Simulation summary

formula & system & method & remark & result \\
\hline
free-standing ZrO$_{2}$ slab (parent phase: polar orthorhombic Pca21, orientation: (001), cation layers: 6) & bulk polarization along c, N in place of O on the positive termination and H⁺ bound to the negative one, 1 of each per 27 Å² cell & HSE06 on r2SCAN+rVV10 geometries & not checked against measurements; rough, as the bare film leaves this phase & E(modified film + released H$_{2}$O) − E(bare film + consumed NH$_{3}$), per pair of charges added to the faces 2.318 eV \\
free-standing Hf$_{0.5}$Zr$_{0.5}$O$_{2}$ slab (parent phase: polar orthorhombic Pca21, orientation: (001), cation layers: 8) & P ∥ c, alt. Hf/Zr planes, F⁻ ads. on (+) face, O swapped for F on (−) face, 1 each per 26 Å² & LDA on r2SCAN+rVV10 geometries & not checked against measurements; rough, as the bare film leaves this phase & E(modified film + released H$_{2}$O) − E(bare film + consumed HF), per pair of charges added to the faces -2.775 eV \\